DFT results

r²SCAN predicts that monoclinic PtAgCu2 intermetallic (No. 10) has a formation energy of 0.0 eV/atom.
r²SCAN predicts that hexagonal GaN2SZr4 (No. 187) has a formation energy of -1.5 eV/atom.
Experimentally, Mg3N2 (Ia-3) has a formation enthalpy of -463 kJ/mol. GGA-PBEsol gives Mg3N2 (R-3c) a formation energy of -0.8 eV/atom.
optB88-vdW gives RuMo3C2N2 (P-3m1) (remark: doubtful: it includes the strain energy of another functional's geometry) a formation energy of -0.2 eV/atom.
r²SCAN gives Cu3In2 (P-3m1) a formation energy of 0.0 eV/atom.
GGA-PBEsol predicts that monoclinic MoRh intermetallic (No. 11) (remark: doubtful: it relaxed to a cell whose proportions differ from the given one's by over 8%) has a formation energy of -0.2 eV/atom.
r²SCAN gives tetragonal Cs2CaMgSb2 (cesium calcium magnesium antimonide) (No. 115) a formation energy of -0.9 eV/atom.
SevenNet-l3i5 (machine-learned potential) gives orthorhombic BaMgS2 (barium magnesium sulfide) (No. 63) a formation energy of -1.7 eV/atom.
TM gives tetragonal CHf2N2Ti (No. 107) a formation energy of -1.6 eV/atom.
r²SCAN predicts that monoclinic InGaTlSb3 (indium gallium thallium antimonide) (No. 9) has a formation energy of -0.1 eV/atom.
GGA-PBEsol gives tetragonal Ti4MoAl3 intermetallic (No. 139) a formation energy of -0.4 eV/atom.
mBEEF gives SbInO3 (Pna21) a formation energy of -1.5 eV/atom.
r²SCAN gives Pt2CdAl (P4/mmm) a formation energy of -0.8 eV/atom.
PBEsol+SOC gives tetragonal AgCdSn intermetallic (No. 107) (remark: doubtful: it includes the strain energy of another functional's geometry) a formation energy of 0.0 eV/atom.
r²SCAN predicts that orthorhombic La2Pt2Zn intermetallic (No. 71) has a formation energy of -1.0 eV/atom.
MS-B86bl gives orthorhombic WCo2 intermetallic (No. 63) a formation energy of 0.1 eV/atom.
DFT-LDA gives tetragonal AgClSSr (No. 129) (remark: doubtful: it includes the strain energy of another functional's geometry) a formation energy of -1.5 eV/atom.
r²SCAN gives C4Ge3Si3 (Imm2) a formation energy of 0.4 eV/atom.
r²SCAN predicts that hexagonal Nb4Al3 intermetallic (No. 191) has a formation energy of -0.3 eV/atom.
DFT-LDA gives orthorhombic BaCaPd2O6 (barium calcium palladium oxide) (No. 38) a formation energy of -1.8 eV/atom.
r2SCAN+D3(BJ) gives Ba3Lu4O9 (R32) (remark: doubtful: it includes the strain energy of another functional's geometry) a formation energy of -3.5 eV/atom.
SevenNet-l3i5 (machine-learned potential) gives tetragonal Pd5Al7 intermetallic (No. 107) a formation energy of -0.7 eV/atom.
PET-OMAD-S (machine-learned potential) gives tetragonal ScAuIn5 intermetallic (No. 123) a formation energy of -0.2 eV/atom.
r²SCAN predicts that Ga2Al3As3Sb2 (Imm2) has a formation energy of -0.4 eV/atom.